Computed values

With PET-OMat-S (machine-learned potential), we obtain for YCdGa (P63mc) (at 4 GPa) a V/N of 21.6 A^3/atom.
With HISS, we obtain for stannite-type CdCu2GeTe4 a calculated band gap Eg of 1.09 eV.
With PET-OMat-S (machine-learned potential), we obtain for ordered Hg0.125Zn0.875S0.5Se0.5 (P3m1, no. 156) (remark: without LO-TO splitting) a top zone-centre optical mode of 315 cm^-1.
With DFT (PBEsol), we obtain for NiAs2 (Pnnm) (on the lattice of NiP2) a DOS within ~0.2 eV of EF of 0.286 states/eV per atom and a direction-averaged Drude plasma frequency of 4.569 eV.
With DFT (PBEsol), we obtain for W2Al (I4/mcm) a DOS within ~0.2 eV of EF of 0.610 states/eV per atom, a VRH shear modulus G of 111.9 GPa, a modulus of elasticity (Hill average) of 291.2 GPa, an elastic constant C11 of 362.6 GPa, an elastic constant C12 of 220.3 GPa and an elastic constant C13 of 155.2 GPa.
Calculations on LiNaO2Zn (P3m1, no. 156) with DFT-LDA yield a heat of formation of -1.88 eV atom⁻¹.
With DFT (PBEsol), we obtain for CdGaInSe2Te2 (C2, no. 5) (+2.4% axial strain along [001] at fixed cross-section) (remark: doubtful) a static k value of 12.2.
Calculations on CuPd2 (I4/mmm, no. 139) with DFT (PBEsol) yield an elastic constant C13 of 171.0 GPa, an elastic constant C33 of 219.4 GPa, an elastic constant C44 of 96.89 GPa, a Poisson's ratio (Voigt–Reuss–Hill average) of 0.357, a longitudinal sound speed in the polycrystalline material of 4.903 km s⁻¹ and a polycrystalline transverse sound velocity of 2.312 km s⁻¹.
With HSE06 hybrid DFT, we obtain for ordered Ba0.5Sr0.25Ca0.25 (Cmmm, no. 65) (remark: doubtful: it includes the strain energy of another functional's geometry) a heat of formation of 0.03 eV atom⁻¹.
With optB88-vdW, we obtain for ordered GaP0.8Sb0.2 (I-4m2, no. 119) a calculated band gap Eg of 0.50 eV.
With r2SCAN meta-GGA, we obtain for AgIn2LiTe4 (I-4, no. 82) a V/N of 33.7 A^3/atom.
With vdW-DF2, we obtain for AsCuIn2S2 (I-4m2, no. 119) an elastic constant C44 of 26.84 GPa, a Poisson's ratio (Voigt–Reuss–Hill average) of 0.306, a longitudinal sound speed in the polycrystalline material of 4.002 km s⁻¹, a polycrystalline transverse sound velocity of 2.117 km s⁻¹ and a Debye temperature from elastic constants of 236.1 K.